compound & space group & system & theory & remark & result \\
\hline
amorphous InGaZnO$_4$ (bare surface) & - & etch step *GaF + HF(g) → *GaF-F + H (on 1 O), where F is shared with In (HF splitting its H-F bond; once the site has reacted with 1 HF), at a site with one Ga that starts bonded to O at 1.87, O at 1.89, O at 1.90, O at 1.94 and F at 2.20 Å, 1.16 nm² cell & r2SCAN+rVV10 & not checked against measurements; a barrierless path may exist; a higher saddle may lie on the way; one patch of a glass that a learned potential made; the reference surface relaxed to a lower form; the saddle covers only a later part of the step & activation barrier (from the start of the path) 0.11 eV; transition-state energy (relative to the separated reactants) -1.15 eV; overall barrier (largest rise from any state to a later one) 0.11 eV \\
hydroxylated hexagonal La2O3(0001), with 10.0 OH per nm² & - & band of the O-H stretch of OH bonded to three La (the lower in wavenumber of 2 such; one mode per cell) at the reacting site before the step O-H* + MoO2Cl2 → O-MoO2Cl* + HCl, 1.2 nm² cell & rev-vdW-DF2 & such values missed their lab check in r2SCAN+rVV10; one of several forms of this termination & harmonic wavenumber 3639 cm-1 \\
amorphous In-Ga-Zn oxide (In:Ga:Zn = 2:1:1) & - & Ga atom (bonded to 4 O; 3.10 Å from the defect) at interstitial H (charge +1; as a hydroxyl; nearest metals Ga at 2.3 Å, In at 2.6 Å, In at 2.8 Å, Ga at 3.1 Å and In at 3.2 Å) & DFT (r2SCAN) & such values missed their lab check; a learned potential made the glass; includes a lasting rearrangement of the glass & quadrupole coupling C_Q of ⁷¹Ga -9.9 MHz; field-gradient asymmetry η 0.61 \\
acetylacetone (enol) adsorbed on β-Si3N4(0001) with 6.0 Si-H and 6.0 NH per nm² & - & molecular adsorption, coverage 0.67 nm⁻² & rev-vdW-DF2//r2SCAN+rVV10 & not checked against measurements & adsorption energy (negative if bound) -0.52 eV \\
amorphous In-Zn oxide (In:Zn = 1:2) & - & O atom (bonded to 2 In and 2 Zn; 3.35 Å from the defect) at an O vacancy holding one H (charge -1; as H on metal; the missing O was bonded to 4 Zn; nearest metals Zn at 1.8 Å, Zn at 1.8 Å, Zn at 2.0 Å, Zn at 2.1 Å and Zn at 2.9 Å) & LAK on r2SCAN geometries & such values missed their lab check; a learned potential made the glass; it may ionize in a larger cell; metals trap two of the electrons, and in HSE06 such forms are almost never as stable as charge +1; the sign means little, as η is near 1 & quadrupole coupling C_Q of ¹⁷O 2.05 MHz \\
Mg_Ti substitutional defect at the (131) twin boundary in C54-type TiSi$_2$ & - & most stable site, solute coverage 1 atom/0.73 nm², axes ordered a < b < c & DFT (r2SCAN) & - & shortest Mg-Si distance from the solute 2.54 Å; shortest Mg-Ti distance from the solute 3.12 Å; Bader charge of the Mg solute 1.62 e; Voronoi volume of the Mg solute 15.0 Å³ \\
gaseous TeBr2 & - & name: tellurium dibromide & binary-encounter-Bethe (BEB) theory on G0W0 levels//ωB97X-D3(BJ) & this method missed its lab check & peak total electron-impact ionization cross section 14.2 Å² \\
monoclinic ZrO2 & P21/c & Sr on Zr's site next to Ta on Zr's site, charge 0, spin 1/2, about C1 symmetry, nucleus: Ta with 7 O at 1.86 to 2.26 Å, part of the defect, 3.92 Å from the atom with the most spin & hybrid DFT (HSE06) & transition-metal guests' couplings missed their lab check; this charge is never the stable one; the PAW potential made test molecules' isotropic parts too large; the isotropic part lacks core polarization; in a test radical the isotropic part was over 25% off the all-electron value & isotropic ¹⁸¹Ta hyperfine coupling a -0.38 MHz \\
hydroxylated α-cristobalite SiO$_2$(101) (single silanols, 4.9 OH/nm²) & - & band of the O-H stretch of weakly hydrogen-bonded OH bonded to Si (the lower in wavenumber of 2 such; 4 modes per cell) at the reacting site after the step O-MoOCl3* + NH3 → O-MoOCl2(NH2)* + HCl (earlier: MoOCl4 binds at O-H and loses Cl as HCl), 1.6 nm² per periodic cell & r2SCAN+rVV10 & not checked against measurements; the product may have lower forms & infrared intensity (per cell, field normal to the surface) 170 km/mol \\
hydroxylated α-Al$_2$O$_3$(0001) surface with 15.3 bridging OH groups per nm² & - & surface O atom (bonded to H and 2 Al, and to In of the adsorbate; donating 2 H bonds to O; 0.2 Å above the adsorbate-free surface's top heavy atom) beside intact adsorbed In(acac)3, coverage 0.73 × 10¹⁴ cm⁻² & PBEsol ΔSCF on r2SCAN+rVV10 geometries & its lab check passed, but had no case like this & core-level O 1s binding energy (from the vacuum level of the adsorbate-free surface, calibrated to one measured line) 536.07 eV; core-level O 1s binding-energy shift (relative to the substrate's own line) 1.73 eV \\
Si$_2$N$_2$O & Cmc2$_1$ & Mn$_{\mathrm{Si}}$, net spin moment: 2 μB for charge +1, 3 μB for charge 0 & HISS + one-dimensional multiphonon theory with HSE06 coupling & such values missed their lab check badly, and real capture can be far faster & direct multiphonon capture cross-section at 300 K (hole capture at charge 0) 1.3e-15 cm² \\
BaTiO$_3$ (perovskite, 8 f.u. cell, 1 C in place of Ti) & - & R3m, stress-free, axes a$_{pc}$ ≤ b$_{pc}$ ≤ c$_{pc}$ & PBEsol on r2SCAN+rVV10 geometries & this method missed its lab check; functionals give different forms of the perovskite cell & optical permittivity along a 5.36; optical permittivity along b 5.36; optical permittivity along c 5.36 \\
gas-phase ligand exchange Mo(CH2CHCH2)Cp(CO)2 + Al(C2H5)3 → Mo(C2H5)Cp(CO)2 + Al(CH2CHCH2)(C2H5)2 & - & - & ωB97X-D3(BJ) & - & Mo-C distance (new bond in the first product) 2.18 Å; Mo-C Mayer bond order (new bond in the first product) 0.90; Hirshfeld charge on the Mo in the first product 0.36 e; Al-C distance (new bond in the second product) 2.00 Å; Al-C Mayer bond order (new bond in the second product) 1.52; Hirshfeld charge on the Al in the second product 0.48 e \\
H interstitial in amorphous In-Ga-Zn-O (In:Ga:Zn = 1:1:2) & - & N = 162 atoms, sample 8 & HISS + transition-state theory with r2SCAN prefactors & a learned potential made the glass; the activation energy is too high, to judge by measurements & log10 of the defect's diffusivity in cm²/s (at 100 °C, Fermi level at the conduction band minimum, with trapping at charge -1) -16.8; log10 of the defect's diffusivity in cm²/s (at 400 °C, Fermi level at the conduction band minimum, with trapping at charge -1) -10.0 \\
reaction Cu(hfac)(cod)* → Cu(cod)* + hfac* on Al-terminated θ-CuAl2(001) precovered with 1.6 hfac per nm² & - & 1.83 nm² cell, cod: 1,5-cyclooctadiene, hfac: hexafluoroacetylacetonate & r2SCAN+rVV10//rev-vdW-DF2 & the same calculation in rev-vdW-DF2 missed its lab check on clean surfaces' barriers; the surface itself rearranges; the layer rearranges into a higher form than its reference, and a lower one may exist; an adsorbed state may be short-lived; it may split as it lands; the barrier may be far too high, as the path may not begin at the reactant's lowest pose & activation barrier from the adsorbed reactant 0.99 eV \\
hafnium on the silicon site near the HfO$_2$/silicon(001) interface & - & 1.3 Å into the Si from interface 2, the lower (001) face of Si against HfO2, at a site bonded to 4 Si & hybrid DFT (HSE06) & one site in one model; its depth differs with its charge & net spin moment (charge state +1) 1 μB; length of the Hf atom's shortest bond, to O (charge state +1) 1.972 Å; intrinsic atomic orbital (IAO) charge of the Hf atom (charge state +1) 0.90 e; largest Hirshfeld spin of one atom, on Hf (charge state +1) 0.45 μB \\
a 2-atom Re cluster on bare WC(0001), ending in W & - & lowest flat-lying form & r2SCAN+rVV10 & - & shortest Re-Re distance within the cluster 2.85 Å; shortest distance to a surface W atom 2.45 Å; net Bader charge on the cluster -1.02 e; net Hirshfeld spin moment on the cluster 0.8 μB; adhesion energy against the free cluster frozen in this shape (positive if bound) 11.35 eV \\
amorphous phase of HfSiO$_4$ & - & reaction Hf-O + HBr → Hf-Br + H-O of one molecule with one Hf-O bond, single typical site: bond length 2.17 Å, Hf under attack with 6 O neighbors, departing O with 3 Hf neighbors and angles to the bond of 104° and 121° & PBE0-D3(BJ) on r2SCAN+rVV10 geometries & a learned potential made the glass; the molecule falls apart with no barrier & calculated gap of the cell at Γ (in the product) 6.16 eV \\
tetragonal BaTiO$_3$ & P4mm & Li$_{\mathrm{i}}$, μ$_i$ = μ$_i$(pure element) for every species & rev-vdW-DF2 with HSE06 band edges & the perfect host is probably unstable at 0 K; a lower state may be missing; not checked against measurements & formation energy with Fermi level in mid gap -0.85 eV; most stable charge with Fermi level in mid gap 1 e \\
aqueous-phase ligand substitution step [Hf(C$_2$H$_3$O$_2$)(OH)(H$_2$O)$_4$]²⁺ + C$_2$H$_4$O$_2$ ⇄ [Hf(C$_2$H$_3$O$_2$)$_2$(H$_2$O)$_4$]²⁺ + H$_2$O & - & ligand, in any protonation state: acetate & PBE0-D3(BJ)/SMD//B3LYP-D4 with no outer waters & not checked against measurements, and ωB97M-V/SMD's mean absolute error on binding constants is 9.3 log units & log10 of the equilibrium constant at 25 °C 1.0 \\
polar Pca2₁ phase of Hf$_{0.5}$Zr$_{0.5}$O$_2$ with 6.25 cat.% Li and compensating vacancies on 4.69% of O sites & - & cell and ions relaxed to zero stress, single Hf$_{15}$Zr$_{15}$Li$_2$O$_{61}$ SQS cell & DFT (r2SCAN) & not checked against measurements; the polar phase is strongly distorted & mean optical permittivity 4.68 \\
clean Mo(110) & - & band of the C-H stretch of CH bonded to two C and Mo (one mode per cell) at the reacting site after the step RuCp2 → Ru(C5H5)* + C5H5*, 1.1 nm² per periodic cell & r2SCAN+rVV10 & the product may have lower forms & mean length of the stretching bonds 1.082 Å; Cartesian force constant between the bond's two atoms (along the bond) 33.4 eV/Å² \\
Cu-decorated Σ3(111)/[1$\bar{1}$0] coherent twin GB in fcc-Al & - & number of solute atoms per unit GB area = 1.21 nm⁻² & DFT-PBEsol & the same calculation in r2SCAN missed its lab check; the solute's site lies off the boundary plane & segregation energy from its most stable site in bulk Al (negative if bound) (most stable site) 0.01 eV \\
Br-doped SnO$_2$ (P42/mnm, 1.04% of O sites substituted, 5.7×10²⁰ cm⁻³) & - & host at its undoped r2SCAN lattice constants, regularly spaced neutral dopants with local mm2 symmetry, without spin-orbit effects & LAK on r2SCAN geometries & not checked against measurements & calculated band gap of the undoped host 2.185 eV \\
acid (H$_3$O⁺) hydrolysis of the Ga–O bond of the Ga silicate cluster model Ga(OH)$_2$(H$_2$O)–OSi(OH)$_3$ in water & - & reactants plus 3 explicit H2O, etchant conc. 1 M, hydrolysis route & ωB97M-V/SMD//B3LYP-D4 & this method missed its lab check; the change with temperature is unreliable; the metal has fewer neighbors than in many solids, so may react far more easily than its film; the metal may hold too few waters; ωB97M-V's barriers on metals are below measured ones; forms with a further bridge, which can be much lower, were left out & Gibbs energy barrier at 80 °C (largest rise from the reactants or any minimum reached first) 38.5 kJ/mol; log10 of the Eyring rate per bond in s⁻¹ (80 °C, 1 mol/L of etchant) 7.2 \\
bare W(110) & - & band of the umbrella of CH3 bonded to C (the higher in wavenumber of 2 such; one mode per cell) at the reacting site after the step Ru(dmbd)(CO)3 → Ru(dmbd)(CO)2* + CO* (dmbd = 2,3-dimethylbutadiene), 1.1 nm² cell & rev-vdW-DF2 & such values missed their lab check in r2SCAN+rVV10; the product may have lower forms & harmonic wavenumber 1356 cm-1 \\
amorphous In-Ga-Zn oxide (In:Ga:Zn = 1:3:2) & - & Ga atom (bonded to 4 O; 3.63 Å from the defect) at an O vacancy holding two H (charge 0; as two H on metals; the missing O was bonded to 1 Ga and 3 Zn; nearest metals Zn at 1.7 Å, Zn at 2.0 Å, Ga at 2.3 Å, Zn at 2.9 Å and Ga at 3.2 Å) & LAK on r2SCAN geometries & such values missed their lab check; a learned potential made the glass; the sign means little, as η is near 1 & quadrupole coupling C_Q of ⁷¹Ga -20.3 MHz \\
amorphous indium gallium zinc oxide with an atomic ratio of In:Ga:Zn = 2:1:2 & - & In atom (bonded to 6 O; 3.89 Å from the defect) at an O vacancy (charge 0; the missing O was bonded to 1 In and 3 Zn; nearest metals Zn at 1.5 Å, In at 1.9 Å, Zn at 2.3 Å, Zn at 2.5 Å and Zn at 3.7 Å) & DFT (r2SCAN) & such values missed their lab check, which had only other elements; a learned potential made the glass; the sign means little, as η is near 1 & quadrupole coupling C_Q of ¹¹⁵In 131 MHz; field-gradient asymmetry η 0.90 \\
α-AlF$_3$(01$\bar{1}$2) with an added AlF$_3$ monomer & - & ligand transfer F* + AlCl(CH3)2 → Cl* + AlF(CH3)2, which hands Cl to the added Al atom (originally bonded to 5 F; already with 1 Cl in place of as many F), 1.92 nm² slab cell & r2SCAN+rVV10 & this method missed its lab check on barriers; a higher saddle may lie on the way; a lower path may exist; the saddle covers only part of the step & activation barrier (from the adsorbed state) 2.72 eV; transition-state energy (relative to the separated reactants) 0.50 eV; reverse barrier (from the adsorbed products) 3.00 eV; overall barrier (largest rise from any state to a later one, desorption included) 2.82 eV \\
baddeleyite-type HfO$_2$ & - & Ir$_{\mathrm{Hf}}$, charge +2, spin 3/2, about C1 symmetry, nucleus: Hf with 7 O at 2.03 to 2.23 Å, 3.21 Å from the atom with the most spin & hybrid DFT (HSE06) & the ground state is unsure & net spin on the atom (in its Voronoi cell) 0.000 electrons; net p spin on the atom (in its PAW sphere) 0.001 electrons; net d spin on the atom (in its PAW sphere) -0.003 electrons \\
GeH(OH)$_2$-GeH$_3$ as a germanium cluster model, Ge-Ge bond oxidized by H$_2$O$_2$(aq) with F⁻(aq) & - & 3 more explicit waters, c(etchant) = 1 mol/L, etchant preassembled, oxidation in multiple steps & r2SCAN-D4/SMD//B3LYP-D4 & this method missed its lab check & Gibbs energy of the reactant complex relative to the separated reactants (25 °C) 9.0 kJ/mol; Gibbs energy of the first transition state relative to the separated reactants (Ge-O forms and 2 H transfers, 25 °C) 53.8 kJ/mol; Gibbs energy of the intermediate relative to the separated reactants (adduct, 25 °C) 46.4 kJ/mol; Gibbs energy of the second transition state relative to the separated reactants (Ge-O forms, Ge-Ge breaks, O-O breaks and H transfer, 25 °C) 75.4 kJ/mol; Gibbs energy of the product complex relative to the separated reactants (25 °C) -368.8 kJ/mol \\
third intermediate in the aqueous cleavage of the Ge-O bond of Ge(OH)F2-OSiH3 (a cluster model of SiGe's oxide) by HF2⁻ & - & 3 further explicit waters, etchant at 1 mol/L, associative path; at this point: adduct & ωB97M-V/SMD//B3LYP-D4 & - & Ge-O Wiberg bond order (bond to the leaving group) 0.39; intrinsic atomic orbital charge on the central Ge 1.84 e; intrinsic atomic orbital charge on the leaving O -0.84 e \\